{"compound": "orthorhombic Zr6Si2BC", "space_group": "Amm2", "system": "2 + 2 superlattice", "method": "r2SCAN", "density of states within about 0.4 eV of the Fermi energy [states/eV per atom]": 0.643}
{"compound": "Ba4AgAuO4F2", "space_group": "C2/m", "method": "HLE17", "remark": "doubtful", "conduction-band effective mass [mₑ]": 1.58}
{"compound": "chalcopyrite CuBSe2", "method": "B3LYP", "median ħω of optical transitions [eV]": 6.548}
{"compound": "tetragonal Li2RuIrNi2Ga2", "space_group": "P-4m2", "system": "2 + 2 superlattice", "method": "vdW-DF2", "remark": "doubtful: it includes the strain energy of another functional's geometry", "ΔE_f [eV/atom]": -0.17}
{"compound": "CuAl4", "space_group": "C2/m", "method": "PBEsol", "ΔE_f [eV/atom]": -0.05}
{"compound": "Al3Ga3N3P2As", "space_group": "P1", "system": "2 + 2 superlattice", "method": "r2SCAN", "ρ [g/cm3]": 4.234, "mean NN distance [angstrom]": 2.043, "a-axis length [angstrom]": 6.125, "length of lattice vector b [angstrom]": 7.032, "unit cell dimension c [angstrom]": 8.543, "mean nearest-neighbor distance d_NN(Al) [angstrom]": 1.928}
{"compound": "NaTaO3", "space_group": "R3c", "method": "WC", "remark": "doubtful", "harmonic average of the effective mass of holes over crystal directions [mₑ]": 4.619}
{"compound": "Sr4CdInSi2", "space_group": "Pmm2", "system": "2 + 2 superlattice", "method": "r2SCAN", "589 nm reflectivity [%]": 41.69, "n(589 nm)": 2.744, "k (589 nm)": 2.192, "n(193 nm)": 1.016, "k (193 nm)": 1.569}